First-principles data

According to r²SCAN+rVV10, Sc2GeSb (#166) has a ΔH_f of -0.89 eV atom⁻¹.
At the LDA level, Al2AsP (#160) shows a ΔH_f of -0.53 eV atom⁻¹.
According to LDA, Hg5S2SeTe2 (#12) (remark: doubtful: it includes the strain energy of another functional's geometry) has a ΔH_f of -0.09 eV atom⁻¹.
According to HSE06, Ba2Mn2Ni2Sb3As (#5) (remark: doubtful) has a ΔH_f of -0.68 eV atom⁻¹.
According to LDA, W5Nb3 (#6) (remark: doubtful: it includes the strain energy of another functional's geometry) has a ΔH_f of 0.15 eV atom⁻¹.
At the N12 level, NdSF (#67) (remark: doubtful: it includes the strain energy of another functional's geometry) shows a ΔH_f of -2.94 eV atom⁻¹.
At the MACE-MPA-0 (machine-learned potential) level, GeAl2ZrO6 (#164) (remark: doubtful: it relaxed to a cell whose proportions differ from the given one's by over 8%) shows a ΔH_f of -2.63 eV atom⁻¹.
At the PET-OMAD-S+D3(BJ) (machine-learned potential) level, MgCdSe2 (P-4m2) shows a ΔH_f of -0.82 eV atom⁻¹.
At the HSE06 level, SrNiCuAl (#160) (remark: doubtful: it includes the strain energy of another functional's geometry) shows a ΔH_f of -0.29 eV atom⁻¹.
According to SevenNet-l3i5+D3(BJ) (machine-learned potential), Na2AlGaS4 (#121) has a ΔH_f of -1.19 eV atom⁻¹.
According to PBEsol, SrNiLiGa (#160) has a ΔH_f of -0.26 eV atom⁻¹.
At the GAM level, AgNiP (#187) (remark: doubtful: it relaxed to a cell whose proportions differ from the given one's by over 8%) shows a ΔH_f of 0.20 eV atom⁻¹.
At the r²SCAN level, CaMgAsBr (#129) shows a ΔH_f of -1.38 eV atom⁻¹.
According to r²SCAN+D3(BJ)-ATM+SOC, Ti3TaAl2C2 (#156) has a ΔH_f of -0.80 eV atom⁻¹.
At the RPA@r²SCAN level, AuBiTe2 (R-3m) shows a ΔH_f of -0.05 eV atom⁻¹.
According to rSCAN, HfCu2 (#191) has a ΔH_f of -0.14 eV atom⁻¹.
At the r²SCAN level, Cs3Au2Br (#123) shows a ΔH_f of -0.95 eV atom⁻¹.
At the OFR2 level, Sc4Ag4Al3In (#44) (remark: doubtful: it includes the strain energy of another functional's geometry) shows a ΔH_f of -0.38 eV atom⁻¹.
According to HSE06, Sc4Sb3Se (Pm-3m) (remark: doubtful: it includes the strain energy of another functional's geometry) has a ΔH_f of -1.28 eV atom⁻¹.
At the MS-B86bl level, Mg3Co4Si4 (#217) shows a ΔH_f of -0.30 eV atom⁻¹.
According to r²SCAN, MgCuP (#186) has a ΔH_f of -0.46 eV atom⁻¹.
According to HSE06, ZrV3Ru4 (#123) (remark: doubtful) has a ΔH_f of -0.52 eV atom⁻¹.
According to optB88-vdW, HfSc3Ta4Ga4 (#107) (remark: doubtful: it includes the strain energy of another functional's geometry) has a ΔH_f of -0.35 eV atom⁻¹.
At the WC level, Ag2MnPbTe4 (#121) shows a ΔH_f of 0.04 eV atom⁻¹.